Calculated properties

With PET-OMat-S (machine-learned potential), we obtain for the (010) surface of Pu (plutonium) [Fddd] (12.4-Å-thick slab) a surface energy of 1.6 J/m².
Calculations on the V_Cu[0] defect in TiCu4ZnAl2 [P4/mmm] (32 atoms per supercell, pure elements as reference) with r²SCAN+D3(BJ)-ATM (remark: doubtful: it includes the strain energy of another functional's geometry) yield a defect formation energy of 0.9 eV.
Calculations on Ta2NbWS8 [P3m1] with rVV10 yield a density of states within about 0.4 eV of the Fermi level of 0.522 states/eV per atom.
Calculations on the S_As defect (site 6 of 6) in AlBAs2 [P1] (1 in every 24 substituted) with HSE (remark: doubtful) yield a calculated widest gap near the Fermi level of 0.688 eV.
With HSE, we obtain for Rb2RhF6 [P-3m1] (remark: doubtful) a calculated widest gap near the Fermi level of 2.260 eV.
Calculations on the (001) surface of Sr3MgIn [Cmcm] (8.7-Å-thick slab) with HSE yield a calculated band gap of 0.0 eV.
With GGA-PBEsol, we obtain for a neutral Sn-on-Zn antisite in Ca4ZnSn2 [R-3m] (28-atom cell, from the pure elements) a defect formation energy of 0.0 eV.
In the lab, InGaO3 (β-Ga2O3 type, C2/m) shows a band gap of 3.3 eV (approximate). With M11, we obtain for hexagonal InGaO3 [P63/mmc] a calculated widest gap near the Fermi level of 9.263 eV and a calculated gap between filled and empty levels of 9.263 eV.